Within r2SCAN+U, thortveitite-type manganese pyrovanadate is found to have an average QTAIM charge of Mn of 1.64 e, an average QTAIM charge of V of 2.31 e and an average QTAIM charge of O of -1.13 e.

ScZrW$_4$ in F$\bar{4}$3m was studied in DFT-r2SCAN, where its average QTAIM charge of Sc equals 1.58 e, its average QTAIM charge of Zr equals 1.47 e and its average QTAIM charge of W equals -0.76 e.

CaMg11Ag in C2/m was studied in DFT-r2SCAN, where its average QTAIM charge of Ca equals 1.33 e, its average QTAIM charge of Mg equals 0.68 e and its average QTAIM charge of Ag equals -4.92 e.

MgNiGe in I4/mmm was studied in DFT-r2SCAN, where its average QTAIM charge of Mg equals 1.60 e, its average QTAIM charge of Ni equals -0.54 e and its average QTAIM charge of Ge equals -1.06 e.

Within DFT-r2SCAN, CePa2O7 in R-3m is found to have an average QTAIM charge of Ce of 2.40 e, an average QTAIM charge of Pa of 3.01 e and an average QTAIM charge of O of -1.20 e.

Within DFT-r2SCAN, Sr2BN2Br in R-3m is found to have an average QTAIM charge of Sr of 1.57 e, an average QTAIM charge of B of 2.11 e, an average QTAIM charge of N of -2.21 e and an average QTAIM charge of Br of -0.83 e.

Within DFT-r2SCAN, TiPtGa$_2$ in P4/mmm is found to have an average QTAIM charge of Ti of 1.38 e, an average QTAIM charge of Pt of -1.44 e and an average QTAIM charge of Ga of 0.03 e.

LaCu$_2$Zn in P6$_3$/mmc was studied in DFT-r2SCAN, where its average QTAIM charge of La equals 1.35 e, its average QTAIM charge of Cu equals -0.58 e and its average QTAIM charge of Zn equals -0.19 e.

Within r2SCAN+rVV10, Ta3Se8Br6 in P-1 is found to have an average QTAIM charge of Ta of 1.92 e, an average QTAIM charge of Se of -0.35 e and an average QTAIM charge of Br of -0.50 e.

BaCoTeO$_5$ in C2/c was studied in r2SCAN+U, where its average QTAIM charge of Ba equals 1.63 e, its average QTAIM charge of Co equals 1.39 e, its average QTAIM charge of Te equals 3.45 e and its average QTAIM charge of O equals -1.29 e.

Within r2SCAN+rVV10, La8P3S5 in R-3m is found to have an average QTAIM charge of La of 1.64 e, an average QTAIM charge of P of -1.85 e and an average QTAIM charge of S of -1.51 e.

C$_{15}$H$_{15}$NO$_6$S in P$\bar{1}$ was studied in r2SCAN+rVV10, where its average QTAIM charge of C equals 0.28 e, its average QTAIM charge of H equals 0.10 e, its average QTAIM charge of O equals -1.26 e, its average QTAIM charge of N equals -1.34 e and its average QTAIM charge of S equals 3.14 e.

Within DFT-r2SCAN, SmAlGe in I4$_1$md is found to have an average QTAIM charge of Sm of 1.38 e, an average QTAIM charge of Al of 1.04 e and an average QTAIM charge of Ge of -2.42 e.

La7PtBr12 in R-3 was studied in r2SCAN+rVV10, where its average QTAIM charge of La equals 1.66 e, its average QTAIM charge of Pt equals -2.74 e and its average QTAIM charge of Br equals -0.74 e.

C$_4$H$_5$N$_3$O$_5$ in P$\bar{1}$ was studied in r2SCAN+rVV10, where its average QTAIM charge of C equals 1.07 e, its average QTAIM charge of H equals 0.54 e, its average QTAIM charge of O equals -0.94 e and its average QTAIM charge of N equals -0.76 e.

FeAs$_2$O$_7$ in C2 was studied in r2SCAN+U, where its average QTAIM charge of Fe equals 2.08 e, its average QTAIM charge of As equals 2.86 e and its average QTAIM charge of O equals -1.11 e.

Within DFT-r2SCAN, Ti$_6$VIn in R$\bar{3}$m is found to have an average QTAIM charge of Ti of 0.46 e, an average QTAIM charge of V of -1.05 e and an average QTAIM charge of In of -1.68 e.

Li$_2$PbPuBr$_8$ in P$\bar{1}$ was studied in r2SCAN+U, where its average QTAIM charge of Li equals 0.90 e, its average QTAIM charge of Pb equals 1.23 e, its average QTAIM charge of Pu equals 2.10 e and its average QTAIM charge of Br equals -0.64 e.

Within DFT-r2SCAN, SrSc4Zn5 in P4/mmm is found to have an average QTAIM charge of Sr of 1.19 e, an average QTAIM charge of Sc of 1.44 e and an average QTAIM charge of Zn of -1.39 e.

Within DFT-r2SCAN, CaCO$_3$ (calcium carbonate) in Pnma is found to have an average QTAIM charge of Ca of 1.67 e, an average QTAIM charge of C of 2.38 e and an average QTAIM charge of O of -1.35 e.

RbHg$_2$Se$_2$I in Cmcm was studied in r2SCAN+rVV10, where its average QTAIM charge of Rb equals 0.81 e, its average QTAIM charge of Hg equals 0.41 e, its average QTAIM charge of Se equals -0.44 e and its average QTAIM charge of I equals -0.75 e.

Within DFT-r2SCAN, Sr3Pt2Ge2 in Immm is found to have an average QTAIM charge of Sr of 1.37 e, an average QTAIM charge of Pt of -1.65 e and an average QTAIM charge of Ge of -0.40 e.

Au$_8$SnSb$_2$ in P$\bar{1}$ was studied in DFT-r2SCAN, where its average QTAIM charge of Au equals -0.27 e, its average QTAIM charge of Sn equals 0.91 e and its average QTAIM charge of Sb equals 0.63 e.

Within r2SCAN+rVV10, Sr$_3$La$_2$YTe$_6$ in C2/m is found to have an average QTAIM charge of Sr of 1.41 e, an average QTAIM charge of La of 1.53 e, an average QTAIM charge of Y of 1.75 e and an average QTAIM charge of Te of -1.51 e.

HfMn3Pd12 in P4/mmm was studied in DFT-r2SCAN, where its average QTAIM charge of Hf equals 1.86 e, its average QTAIM charge of Mn equals 0.96 e and its average QTAIM charge of Pd equals -0.40 e.

Yb$_4$AmO(BO$_3$)$_3$ in Cm was studied in DFT-r2SCAN, where its average QTAIM charge of Yb equals 1.76 e, its average QTAIM charge of Am equals 1.66 e, its average QTAIM charge of B equals 2.39 e and its average QTAIM charge of O equals -1.59 e.

ZrNb2Mn9 in R-3m was studied in DFT-r2SCAN, where its average QTAIM charge of Zr equals 1.46 e, its average QTAIM charge of Nb equals 0.66 e and its average QTAIM charge of Mn equals -0.31 e.

Within DFT-r2SCAN, Cs4NaHf3H2F19 in P21/m is found to have an average QTAIM charge of Cs of 0.94 e, an average QTAIM charge of Na of 0.91 e, an average QTAIM charge of Hf of 2.92 e, an average QTAIM charge of H of 0.75 e and an average QTAIM charge of F of -0.79 e.

C$_7$H$_4$BClF$_3$KO in P2$_1$/c was studied in r2SCAN+rVV10, where its average QTAIM charge of K equals 0.91 e, its average QTAIM charge of H equals 0.08 e, its average QTAIM charge of B equals 2.37 e, its average QTAIM charge of C equals 0.06 e, its average QTAIM charge of O equals -1.19 e and its average QTAIM charge of Cl equals -0.24 e.

Within DFT-r2SCAN, NiCu$_6$Ga in I4/mmm is found to have an average QTAIM charge of Ni of -0.21 e, an average QTAIM charge of Cu of -0.02 e and an average QTAIM charge of Ga of 0.34 e.

Within DFT-r2SCAN, LaPtZn$_2$Si in Imm2 is found to have an average QTAIM charge of La of 1.58 e, an average QTAIM charge of Pt of -1.43 e, an average QTAIM charge of Zn of -0.02 e and an average QTAIM charge of Si of -0.10 e.

CaNi$_2$Al$_3$ in P6/mmm was studied in DFT-r2SCAN, where its average QTAIM charge of Ca equals 1.35 e, its average QTAIM charge of Ni equals -2.19 e and its average QTAIM charge of Al equals 1.01 e.